DFT results

Compound & Space group & System & Functional & Remark & Result \\
\hline
GaN (hexagonal, P63mc) with 6.25% Mg occupancy on the Ga site (2.7×10²¹ cm⁻³) & - & periodically repeated neutral dopants, lattice constants fixed at the undoped r2SCAN values, no SOC & LAK on r²SCAN geometries & not checked against measurements; the Fermi level is uncertain & E$_V$ − E$_F$ 0.179 eV; E$_C$ − E$_F$ 2.961 eV \\
NiI adsorbed on Ni/Si-terminated NiSi(010) (axes b < a < c) & - & - & rev-vdW-DF2 & this method missed its lab check & E$_{form}$ (ref. Ni(s), HI(g), H$_2$(g)) -2.17 eV \\
MoSi2 & I4/mmm & Cr on Si's site & PBEsol + defect scattering theory & not checked against measurements; only the initial slope, as a whole at.% may add far less & orientationally averaged specific residual resistivity (dilute limit) 205 μΩ cm per at.% \\
surface reaction ScI$_3$(ads) + AlH$_2$(ads) → AlH$_2$I(ads) + ScI$_2$(ads) on Al/Sc-terminated Al$_3$Sc(111) & - & - & RPBE//rev-vdW-DF2 & this method puts whole depositions too far uphill & reaction energy with each species adsorbed separately 0.99 eV \\
GaN & - & ($\mathrm{H_{i}}$–$\mathrm{O_{N}}$) defect complex, charge 0, Cs symmetry, local vibrational mode: the 3rd highest of 4 & RPBE at r²SCAN's lattice & - & mode frequency (harmonic) 1096 cm-1 \\
hydrolytic cleavage of the silicon–nitrogen bond of the SiCN model compound Si(OH)$_3$-NHCH$_3$ by H$_3$O⁺ in aqueous acid & - & plus 3 explicit H2O, etchant conc. 1 M, proceeding associatively & ωB97M-V/C-PCM//B3LYP-D4 & this method missed its lab check; the change with temperature is unreliable; ωB97M-V's Si-N barriers are far below those from measured etch rates & log10 of the per-bond transition state theory rate in s⁻¹ at 80 °C in 1 M etchant 6.8; log10 of the per-bond transition state theory rate in s⁻¹ at 160 °C in 1 M etchant 8.0 \\
amorphous In-Ga-Zn oxide (In:Ga:Zn = 1:2:1) & - & Zn atom (neighbours O at 1.92, 2.04 and 2.05 Å; H at 1.61 Å; nearest metal Ga at 3.00 Å; 1.61 Å from the defect) at interstitial H (charge -1; as H on metal; nearest metals Zn at 1.6 Å, In at 2.2 Å, Ga at 2.2 Å, Ga at 3.3 Å and Zn at 3.6 Å) & HSE06 on r²SCAN geometries & such values missed their lab check; a learned potential made the glass; usually not the lowest form at this charge; includes a lasting rearrangement of the glass & ⁶⁷Zn quadrupole coupling constant (C_Q) -28.0 MHz; asymmetry parameter of the nuclear quadrupole interaction 0.37 \\
clean 2-layer Ge/Si(001)-2×1 & - & reaction Ge2H6(g) → GeH3* + GeH3* (dissociative adsorption; the two halves go to facing atoms of two dimer rows) at whichever two nearby dimer atoms give the lowest path (bare Ge and bare Ge), surface supercell of 2.36 nm² & transition-state theory on HSE06-D3(BJ)//r²SCAN+rVV10 & r2SCAN+rVV10 missed its lab check on barriers & log₁₀ of the rate of crossing the barrier from the gas, per free site, in s⁻¹, at p = 1 Torr and T = 400 °C 2.0; log₁₀ of the rate of crossing the barrier from the gas, per free site, in s⁻¹, at p = 1 Torr and T = 600 °C 2.0; log₁₀ of the rate of crossing the barrier from the gas, per free site, in s⁻¹, at p = 1 Torr and T = 800 °C 1.9; log₁₀ of the rate of crossing the barrier from the gas, per free site, in s⁻¹, at p = 1 Torr and T = 1000 °C 2.0; log10 of the rate coefficient in s⁻¹ for crossing the barrier out of the adsorbed state at 400 °C 7.3; log10 of the rate coefficient in s⁻¹ for crossing the barrier out of the adsorbed state at 600 °C 8.4 \\